tetragonal AgCd2AlTe4 in I-42m, tetragonal / Boltzmann equation in r2SCAN+rVV10 / r2SCAN BTE coherent share of κ_lat at 300 K: 3.98 % / anisotropy factor κ_lat(max)/κ_lat(min) at T = 300 K from the BTE with the r2SCAN meta-GGA: 1.01 / smallest eigenvalue of the κ_L tensor at 300 K (r2SCAN-BTE): 2.14 W/mK / average phonon linewidth-to-frequency ratio at 300 K from the Boltzmann transport equation with r2SCAN: 2.72 % / mean κ_lat at T = 300 K obtained by solving the phonon Boltzmann equation with r2SCAN force constants: 2.14 W/mK
rhombohedral La4Ti3O12 in R-3, rhombohedral / Boltzmann equation in r2SCAN / r2SCAN BTE coherent share of κ_lat at 300 K: 23.44 % / anisotropy factor κ_lat(max)/κ_lat(min) at T = 300 K from the BTE with the r2SCAN meta-GGA: 1.09 / smallest eigenvalue of the κ_L tensor at 300 K (r2SCAN-BTE): 2.65 W/mK / mean phonon Γ/ω (r2SCAN, 300 K): 3.3 % / mean κ_lat at T = 300 K obtained by solving the phonon Boltzmann equation with r2SCAN force constants: 2.80 W/mK
Zr3MoN6 in Cmc21 / Boltzmann equation in r2SCAN / r2SCAN BTE coherent share of κ_lat at 300 K: 6.79 % / anisotropy factor κ_lat(max)/κ_lat(min) at T = 300 K from the BTE with the r2SCAN meta-GGA: 1.56 / smallest eigenvalue of the κ_L tensor at 300 K (r2SCAN-BTE): 5.02 W/mK / average phonon linewidth-to-frequency ratio at 300 K from the Boltzmann transport equation with r2SCAN: 1.73 % / mean κ_lat at T = 300 K obtained by solving the phonon Boltzmann equation with r2SCAN force constants: 6.79 W/mK / average lattice thermal conductivity at 300 K for a grain size of 20 nm (r2SCAN): 2.78 W/mK
tetragonal Ga4GeSb2Te in I-42m, tetragonal / Boltzmann equation in r2SCAN / r2SCAN BTE coherent share of κ_lat at 300 K: 0.77 % / anisotropy factor κ_lat(max)/κ_lat(min) at T = 300 K from the BTE with the r2SCAN meta-GGA: 1.08 / smallest eigenvalue of the κ_L tensor at 300 K (r2SCAN-BTE): 12.40 W/mK / average phonon linewidth-to-frequency ratio at 300 K from the Boltzmann transport equation with r2SCAN: 0.72 % / mean κ_lat at T = 300 K obtained by solving the phonon Boltzmann equation with r2SCAN force constants: 13.07 W/mK